crystal & symmetry & case & theory & result \\
\hline
Cu4CdZnGe2O8 & P1 & - & r²SCAN & theoretical density 6.06 g/cm^3; ΔE vs. competing phases 136 meV per atom; cohesive energy 4.16 eV atom⁻¹ \\
tribarium silicate & I4/mcm & - & DD-r²SCANH with spin-orbit coupling & calculated energy band gap 6.24 eV \\
CsCu6O8 & Cmmm & - & r²SCAN & bulk modulus K 63 GPa \\
lambda-neodymium orthoborate & - & ion: Cu, by: interstitial, directions: 1 & a search for hops corrected in HSE06 (with a learned potential, which alone relaxed some or all structures) & copper interstitial migration energy along the most favorable pathway (HSE06) 1.41 eV \\
NiPdTe2Se2 & Pm & - & r²SCAN+rVV10 & exfoliation energy 39.7 meV/Å²; exfoliation energy without dispersion correction 18.7 meV/Å² \\
Ca$_8$Ge$_{11}$OsO$_{32}$ & C2/m & - & r²SCAN & formation energy -2.31 eV atom⁻¹ \\
Ag$_4$SnGe$_3$P$_4$H$_{12}$I$_8$Br$_4$ & P1 & - & HSE06 & atomic volume 28.1 A^3/atom \\
ZnAl$_2$As$_2$Te & Pmn2$_1$ & - & derived from a search for surface states (r²SCAN) & semi-local surface gap normalised to the bulk value, E$_g$,surf/E$_g$,bulk 99 % \\
Sr$_3$FeGaO$_6$ & Cmmm & - & r²SCAN+U & atomic volume 13.7 A^3/atom \\
Ir$_2$TaMo$_3$N$_3$ & P6$_3$mc & - & r²SCAN & formation energy -0.49 eV atom⁻¹ \\
Zr3Mo2Ga3B & P63/mcm & (11-20) surface & PBEsol & specific surface energy 2.11 J m⁻² \\
Ni$_3$GaSb & P$\bar{6}$m2 & (21$\bar{3}$0)-oriented surface, spin-paired calculation & r²SCAN & specific surface energy 1.57 J m⁻² \\
CdBeTe$_2$ & Pca2$_1$ & - & HSE06 & calculated smallest valence-to-conduction band separation at the same k-point 2.71 eV \\
Ni$_5$Ge$_3$ & I4/mmm & - & r²SCAN & shear modulus G 31 GPa; elastic modulus 88 GPa \\
Hg$_4$SiTe$_6$ & P2$_1$3 & - & r²SCAN+rVV10 & formation energy -0.08 eV atom⁻¹ \\
CeSmN$_2$ & R$\bar{3}$m & single oxygen impurity atom & PBEsol & E$_{sol}$(O_N) -6.25 eV; solution energy of O on the N site at saturation -0.06 eV; volume change per O atom substituting for N -2.1 Å^3 \\